## RbKAs₂F₈ (space group C2)
AM05 results
remark: doubtful: it includes the strain energy of another functional's geometry
E_form: -2.37 eV per atom

## CsRbOsO₂F₄ (space group Cm)
LDA results
E_form: -2.42 eV per atom

## In₂Al₃GaP₄Sb₂ (space group Cm)
PET-OMat-S (machine-learned potential) results
E_form: -0.26 eV per atom

## In₄NSb₃ (space group P3m1)
HSE06 results
E_form: 0.16 eV per atom